According to PET-OMat-S (machine-learned potential), Tl2Se (P-3m1) has a lowest optical phonon at the zone centre (negative if imaginary) of 41.59 cm⁻¹. At the PBE0 level, BaAu2O4 (I4_1/a, no. 88) (+2.4% axial strain in the [001] direction) shows a calculated band gap of 3.69 eV.